Simulation summary

- CuPt-type In0.5Ga0.5P, (01-18)-oriented surface, InGaP-terminated, with P beneath, from the bulk band edges: r²SCAN electron affinity (EA) 4.1 eV
- rhombohedral Bi6TeO12 [R-3], (14-50)-oriented surface, terminated by 2 Bi (out of Bi6TeO4), with 2 O, 2 O, Bi4TeO4 (out of Bi6TeO4) and 2 O beneath, from the bulk band edges: r²SCAN electron affinity (EA) 2.3 eV
- tetragonal barium silver telluride BaAg4Te3 [P4/mmm], (100)-oriented surface, terminated by half a plane of Ag2Te2, with BaAg2Te beneath, from the bulk band edges: r²SCAN+rVV10 electron affinity (EA) 4.5 eV
- monoclinic strontium palladium iridium oxide Sr2PdIrO6 [C2/m], (31-1)-oriented surface, O-terminated, with O, O and Sr2PdIr beneath, from the bulk band edges: HSE06 electron affinity (EA) 4.5 eV